WMoSi₄ (100) [C2/m, No. 12], thickness t = 11.7 Å by LDA -> mean distance to the nearest neighbour 2.537 Å, distance between the film's outermost nuclei 10.18 Å, shortest distance between two atoms 2.494 Å
vacancy-ordered double perovskite Rb₂WCl₆ (111) [Fm3̄m, No. 225], thickness t = 22.7 Å by PBEsol -> mean distance to the nearest neighbour 2.602 Å, distance between the film's outermost nuclei 19.86 Å, shortest distance between two atoms 2.360 Å
In₂PSb (112̄0) [P3m1, No. 156], thickness t = 8.9 Å by r²SCAN -> mean distance to the nearest neighbour 2.601 Å, distance between the film's outermost nuclei 7.654 Å, shortest distance between two atoms 2.503 Å
TaGe₂, (0001)-oriented film, ca. 11 Å thick, outermost germanium exchanged for arsenic by PBEsol -> mean distance to the nearest neighbour 2.636 Å, height between the outermost atoms 9.338 Å, distance from a replaced site to the nearest atom of the rest of the film 2.751 Å
lautite (CuAsS), (010)-oriented surface, thickness t = 5.7 Å by PBE -> mean distance to the nearest neighbour 2.217 Å, distance between the film's outermost nuclei 4.089 Å, shortest distance between two atoms 2.166 Å
CuSnO₂ [P4mm, No. 99], 2D form, 2-layer slab by rev-vdW-DF2 -> mean distance to the nearest neighbour 2.021 Å, height between the outermost atoms 6.048 Å, mean spacing of the layers 4.481 Å
MgZnCl₄ [P2/m, No. 10], 2D form, 2-layer slab by PBE+D3(BJ) -> mean distance to the nearest neighbour 2.481 Å, height between the outermost atoms 8.635 Å, mean spacing of the layers 5.858 Å
B31 NiSi (001), thickness t = 8.3 Å by PBEsol -> mean distance to the nearest neighbour 2.256 Å, distance between the film's outermost nuclei 6.907 Å, shortest distance between two atoms 2.223 Å
TiGeO₄ (001) [P2₁/c, No. 14], thickness t = 7.4 Å by PBEsol -> mean distance to the nearest neighbour 1.843 Å, distance between the film's outermost nuclei 6.378 Å, shortest distance between two atoms 1.787 Å
Ba₂TiNbS₆ (101̄0) [P3̄m1, No. 164], thickness t = 17.5 Å by PBEsol -> mean distance to the nearest neighbour 2.568 Å, distance between the film's outermost nuclei 15.69 Å, shortest distance between two atoms 2.360 Å
HfWN₂ (112̄0) [P6̄m2, No. 187], thickness t = 7.3 Å by PBEsol -> mean distance to the nearest neighbour 2.107 Å, distance between the film's outermost nuclei 5.978 Å, shortest distance between two atoms 1.998 Å
CoTe (112̄0) [P6₃/mmc, No. 194], thickness t = 7.9 Å by PBE -> mean distance to the nearest neighbour 2.509 Å, distance between the film's outermost nuclei 6.097 Å, shortest distance between two atoms 2.455 Å
CsCaBr₃ (101̄0) [P6₃/mmc, No. 194], thickness t = 13.4 Å by r²SCAN -> mean distance to the nearest neighbour 3.055 Å, distance between the film's outermost nuclei 11.38 Å, shortest distance between two atoms 2.868 Å
TiSeS, 2D form by PBE -> mean distance to the nearest neighbour 2.461 Å, height between the outermost atoms 3.341 Å, lattice constant a 3.416 Å, lattice constant b 5.910 Å, mean distance from S to its 3 nearest neighbours 2.437 Å, mean distance from Se to its 3 nearest neighbours 2.600 Å
SnO [Pmn21], sheet, 1 layer by PBE+D3(BJ) -> mean distance to the nearest neighbour 2.148 Å, height between the outermost atoms 2.667 Å, lattice constant a 3.387 Å, lattice constant b 3.905 Å
Li₃Cd (110) [Fm3̄m, No. 225], thickness t = 9.3 Å by PBEsol (remark: doubtful) -> mean distance to the nearest neighbour 2.800 Å